Simulation summary

We ran r2SCAN+rVV10 on Hf2Sb in C2/m and found that its mean atomic volume is 22.3 Å3/atom.
When TcCoAl4 in Cmmm is calculated with r2SCAN, the magnetic moment per atom is 0.00 μ_B/atom.
When ZrO2: monoclinic ZrO2 with 1 Nb added, and 2 O and 1 Zr removed, in charge state +2, structure 548e3a is calculated with our DFT code (PBEsol), the E_rel (start = 0) is 0.37 eV.
We ran r2SCAN+rVV10 on Ba2SbBr in R-3m and found that its E_form is -1.79 eV atom⁻¹.
We ran VASP (PBEsol with hybrid band edges) on Si with 10% Ge, doped with 10^18.5 cm⁻³ B, grown at 900 °C (remark: in holes, at the solubility limit) and found that its log₁₀ of the upper limit on doping in cm⁻³ is 19.35.
When the (112) TiSb2 surface in I4/mcm is calculated with PBE, the vacuum work function is 4.31 eV.
When Na2Ru3Rh3P5 in Imm2 is calculated with a learned potential, on a structure that the potential relaxed and DFT didn't, the mean atomic volume of the structure optimised with a machine-learned potential and not with DFT is 14.82 Å3/atom, the MLIP formation energy (MLIP-relaxed structure, no DFT relaxation) is -0.621 eV atom⁻¹ and the MLIP energy above competing phases (MLIP-relaxed structure, no DFT relaxation) is 43 meV/atom.
We ran r2SCAN+rVV10 on Sr2RuSi in P4/nmm and found that its mean atomic volume is 31.6 Å3/atom.
We ran HSE06 on Tl2CO3 in C2/m and found that its calculated E_g^dir is 4.02 eV.
We ran r2SCAN+rVV10 on Ge2As2S in Cc and found that its magnetic moment per atom is 0.00 μ_B/atom.
When Ir7Al in P4/mmm is calculated with r2SCAN, the magnetic moment per atom is 0.00 μ_B/atom.
When CaCeBi2O6 in Cm is calculated with r2SCAN, the mean atomic volume is 15.3 Å3/atom.